DFT results

Q: What does HSE06 hybrid DFT give for RbLiTeCl6 (space group P312)?
A: The computed max. energy gap near EF is 3.900 eV and the computed E_LUMO − E_HOMO is 3.900 eV.

Q: What does rev-vdW-DF2 give for the point defect Pb_Al in CsCl-type IrAl (with 12.5% lead)?
A: The density of states within about 0.4 eV of the Fermi energy is 0.579 states/eV per atom.